First-principles data

[rev-vdW-DF2] reaction Ir(MeCp)(chd)* + O* → Ir(cyclo[CH2CHCHCHCHCH])(MeCp)* + OH* on Ir(111) precovered with 7.4 O per nm², 1.61 nm² cell, chd: 1,3-cyclohexadiene (remark: the barrier may be too high, as the path starts above the reactants' lowest state): C-H distance in the transition state (breaking bond) = 1.21 Å, H-O distance in the transition state (forming bond) = 1.46 Å, magnitude of the transition state's imaginary frequency (rigid slab) = 371 cm-1, net Bader charge on the adsorbate in the transition state = 0.09 e, zero-point correction to the forward barrier = -0.08 eV